Simulation summary

Rh (rhodium metal) in Fm-3m, No. 225, self-supporting film (orientation (110), thickness 1.21 nm), slab of 9 atomic layers, ordered H adlayer (9.8 atoms/nm²) on the top surface / DFT-r2SCAN (remark: magnetic here, unlike the bulk, perhaps spuriously) / H height above the topmost atom of the film 1.11 angstrom / minimum distance between adsorbed H and its nearest Rh neighbor 1.74 angstrom